Compound	Space group	System	Functional	Remark	Result
Hf5Pt3	I4/mcm	neutral Pt vacancy (8-fold site), 32-atom cell, Hf-rich	mBEEF	doubtful: it includes the strain energy of another functional's geometry	formation energy 2.45 eV
MgZn₂NiO₄	Cmmm, #65	-	PBEsol	-	formation energy -1.50 eV per atom
Fe₃PtNi₂	-	(110) surface slab, about 7 Å thick (on the ordered crystal's own axes), with W for the outermost Fe	HISS	-	calculated band gap 0.00 eV
Ni2AlO4	I41/amd	neutral B interstitial, 28-atom cell	r²SCAN	-	density of states within about 0.4 eV of the Fermi level 0.298 states/eV per atom; spin polarisation near the Fermi level 27.81 %; net spin moment of the cell 15.01 μB; largest spin moment on one atom 1.641 μB
BaZnGa	P6₃/mmc, #194	(112̄0) slab, 8.7 Å film	HSE06	doubtful: it includes the strain energy of another functional's geometry	surface energy 0.68 J/m²
Mn₂FeCoN₄	I4̄, #82	Cu incorporated on the Co sublattice (Cu_Co), 1 in 4	PBEsol	-	density of states within about 0.4 eV of the Fermi level 0.763 states/eV per atom
Pd₇Au₆Sn₃	P4/mmm, #123	neutral C in an interstitial position (Cᵢ), 32-atom cell, from the pure elements	HSE06	doubtful: it includes the strain energy of another functional's geometry	formation energy 4.63 eV
Zr₆Al₂P	P6̄2m, #189	-	PBEsol	-	formation energy -0.64 eV per atom
CoAg3Ti3Al	C222	-	PBEsol	-	net magnetic moment 0.22 μB per atom
half-Heusler ErPdBi	-	-	HSE06	-	net magnetic moment 1.00 μB per atom
Y₃CoNi₂	P4/mmm, #123	-	PBEsol	-	density of states within about 0.4 eV of the Fermi level 0.668 states/eV per atom; spin polarisation near the Fermi level -2.31 %; largest spin moment on one atom 0.599 μB
Fe₂NiAs	I4̄, #82	-	PET-OMat-S (machine-learned potential)	-	formation energy -0.07 eV per atom
Sc₆GaN₇	I4/mmm, #139	C incorporated on the N sublattice (C_N) (site 1 of 4), 14.3% C	DSH	doubtful	net spin moment of the cell 0.488 μB; largest spin moment on one atom 0.133 μB
Sn3Ge8Si	Pmm2	Al substituting for Ge (site 5 of 8), 1 in 16	r²SCAN	-	lattice constant a 4.114 Å; lattice constant b 4.164 Å; lattice constant c 17.87 Å; mean distance from the doped site to its 4 nearest neighbours 2.491 Å; change in volume per atom 0.060 %
TiCoNi₂Al₄	P4/mmm, #123	Hf incorporated on the Ti sublattice (Hf_Ti), 1 in 4	LDA	doubtful: it includes the strain energy of another functional's geometry	substitution energy 0.47 eV
Ti₃Sn	Pm3̄m, #221	Cd incorporated on the Sn sublattice (Cd_Sn), 1 in 8	r2SCAN+D3(BJ)-ATM	-	substitution energy 1.34 eV